Simulation summary

[DFT (r2SCAN)] YMg2Sn2 in Cmcm, no. 63: interband ε2 (3 eV) = 16, interband ε2 (5 eV) = 4.7
[r2SCAN+U+rVV10] Hg2In3TiCl6 in C2/m, no. 12: site moments (Ti) = 0.85 μB
[DFT (r2SCAN)] Mg2(SeO3)F2 in Pnma, no. 62: r2SCAN gap without the coupling = 5.76 eV
[r2SCAN+U] YCrF5 in P21/c, no. 14: electron density of states mass = 5.0 m_e, effective density of conduction states at 300 K = 2.8e+20 per cm³, distance to the next conduction band of its spin = 0.00 eV, distance to the conduction bottom of the other spin = 0.18 eV, hole density of states mass = 15 m_e, effective density of valence states at 300 K = 1.5e+21 per cm³
[r2SCAN+rVV10] C11H11NO3S in P-1, no. 2: mean Bader charge (C) = 0.33 e, mean Bader charge (H) = 0.11 e, mean Bader charge (O) = -1.24 e, mean Bader charge (N) = -1.31 e, mean Bader charge (S) = 0.17 e
[r2SCAN+rVV10] K2OsCOBr5 in Pnma, no. 62: calculated band gap = 1.0 eV
[DFT (r2SCAN)] La2Au2Zn in C2/m: mean Bader basin volume (La) = 23.9 Å³, mean Bader basin volume (Au) = 29.7 Å³, mean Bader basin volume (Zn) = 17.6 Å³
[r2SCAN+rVV10] C12H10Br4Hg2N4 in P-1, no. 2: electron mass (at 10° from [110]) = 2.4 m_e, electron mass (at 5° from the normal to the ab plane) = 5.1 m_e, electron mass (at 32° from the normal to the bc plane) = 14 m_e